First-principles data

Al2GaP3 (space group C222_1), (110) facet, d_slab = 15.5 Å | HISS | ionization potential: 6.3 eV
Ti3MoRuCo (space group P4mm), neutral Ru vacancy, 24-atom cell, from the pure elements | HSE06 hybrid DFT (remark: doubtful: it includes the strain energy of another functional's geometry) | E_form: 1.0 eV